{"formula": "Ca3Ba2Ge", "sg": "#166", "xc": "SCAN+rVV10", "remark": "doubtful: the average over energy may be far from the value at the Fermi level itself, and can even change the other way", "average DOS within approximately ±0.2 eV of the Fermi level [states/eV per atom]": 0.893}